Crystal	Symmetry	Case	Functional	Remark	Result
orthorhombic CoNiSi4	Pmmn	neutral Si antisite on the Co site, 24-atom cell	LDA	-	density of electronic states g(E) within roughly 0.4 eV on either side of the Fermi level 0.310 states/eV per atom
orthorhombic ordered Sn0.5Si0.5O2	Cmmm	(0 1 0) slab, 9.6 Å film	LDA	-	IP 7.28 eV
gamma′-TaCo3	-	(1 1 1) slab, 8.3 Å film	PET-OMat-S (machine-learned potential)	-	surface energy σ 2.41 J m⁻²
GeSi9	R3m	neutral Ge vacancy, 40-atom cell	PBEsol	doubtful	net μ_spin per cell 0.172 μB; maximum site-projected spin moment 0.012 μB